We ran r2SCAN+rVV10 on the band of the rock of CH3 bonded to C (mixed with the C-C stretch of CH3 bonded to C; N-C stretch of CH2 bonded to C and N; the 3rd highest in wavenumber of 4 such; 3 modes per cell) at the reacting site after the step Hf(NEtMe)4 → Hf(NEtMe)3* + NEtMe* on bare α-quartz SiO2(0001), closed by siloxane bridges (computational cell 1.4 nm² in area) (remark: such values missed their lab check in r2SCAN+rVV10; the product may have lower forms) and found that its harmonic wavenumber (intensity-weighted mean) is 885 cm-1 and its harmonic wavenumber with D in place of H is 737 cm-1.
We ran r2SCAN+rVV10 on a top Zn atom (originally bonded to 4 Cl) carrying 1 CH3CN on δ-phase ZnCl$_{2}$(100) (periodic surface cell, 1.82 nm² in area) and found that its Bader charge of the Zn atom is 1.26 e, its total Bader charge of the ligands is 0.06 e, its outward displacement of the Zn atom is 0.48 Å, its length of the Zn atom's shortest bond to the surface is 2.34 Å and its number of the Zn atom's remaining bonds to the surface is 4.
We ran ωB97M-V/SMD//B3LYP-D4 with 12 explicit outer waters on the aqueous species ZrCl(OH)$_{2}$(H$_{2}$O)$_{3}$⁺ (singlet octahedral complex) and found that its total intrinsic atomic orbital charge on the outer waters is 0.43 e.
When the aqueous conversion of [Zn(C4H4NO2)(H2O)5]⁺ (octahedral, singlet, ligand bound by 1 amide N) to [Zn(C4H4NO2)(H2O)4]⁺ (trigonal bipyramidal, singlet, ligand bound by 1 amide N) (balanced by liquid water; ligand, in any protonation state: succinimidate) is calculated with r2SCAN-D4/SMD//B3LYP-D4 with no outer waters (remark: not checked against measurements), the standard Gibbs energy change at 25 °C is 8.4 kJ/mol.